Simulation summary

Crystal & Space group & Case & Method & Remark & Result \\
\hline
Ca2BiNbO6 & C2/m & - & r2SCAN & - & reciprocal of the direction-averaged inverse hole effective mass 0.535 mₑ; VRH shear modulus G 55.06 GPa; VRH Young's modulus 146.3 GPa; ν (Hill average) 0.329; longitudinal acoustic velocity (polycrystalline average) 6.162 km s⁻¹ \\
silicon diselenide & Ibam & uniaxial [100] strain of -0.75% & rev-vdW-DF2 & doubtful: it relaxed to a cell whose proportions differ from the given one's by over 8% & reciprocal of the direction-averaged inverse hole effective mass 1.210 mₑ; strain energy E$_s$ 0.053 meV/atom; σ$_{uniaxial}$ (tensile > 0) -0.053 GPa \\
LiYbO2 & R-3m & - & BEEF-vdW & 4f levels left out & reciprocal of the direction-averaged inverse hole effective mass 1.769 mₑ; VRH shear modulus G 41.31 GPa; VRH Young's modulus 107.8 GPa; elastic modulus C$_{11}$ 254.0 GPa; elastic modulus C$_{12}$ 71.58 GPa \\
ZnCdMgSe$_3$ & P6$_3$mc & at 6 GPa & PBEsol & - & reciprocal of the direction-averaged inverse hole effective mass 0.348 mₑ; VRH shear modulus G 12.12 GPa; VRH Young's modulus 34.59 GPa; elastic modulus C$_{11}$ 94.84 GPa; elastic modulus C$_{12}$ 72.91 GPa \\
beta-oxygen (O) & - & under biaxial strain of -1% in the (0001) plane & rVV10 & doubtful & reciprocal of the direction-averaged inverse hole effective mass 3.983 mₑ \\
tetragonal strontium titanate & I4/mcm & at 3 GPa & PBEsol & doubtful & reciprocal of the direction-averaged inverse hole effective mass 1.501 mₑ \\
FrTlMnF5 & Pmmm & - & HSE06 & - & reciprocal of the direction-averaged inverse hole effective mass 2.541 mₑ; VRH shear modulus G 9.53 GPa; VRH Young's modulus 24.92 GPa; largest local magnetic moment (spin contribution) 3.464 Bohr magnetons; ν (Hill average) 0.308; longitudinal acoustic velocity (polycrystalline average) 2.492 km s⁻¹ \\
MoWS$_3$Se & - & sheet & WC & doubtful & reciprocal of the direction-averaged inverse hole effective mass 0.483 mₑ \\
CAtN & R3m & - & TASK & - & reciprocal of the direction-averaged inverse hole effective mass 1.387 mₑ \\
orthorhombic-I zirconia & Pbca & +3% shear, axes [010] and [001] & PBEsol & - & reciprocal of the direction-averaged inverse hole effective mass 1.985 mₑ; strain energy E$_s$ 3.925 meV/atom; shear stress σ$_s$ 3.737 GPa \\
BaBiNaO$_{6}$Ti & #216 & biaxial ε$_{∥}$ = -1%, (001) plane & SCAN+rVV10 & doubtful & reciprocal of the direction-averaged inverse hole effective mass 1.305 mₑ \\
SnPbS$_2$ & Amm2 & under biaxial strain of -1% in the (001) plane & TASK & - & reciprocal of the direction-averaged inverse hole effective mass 0.230 mₑ \\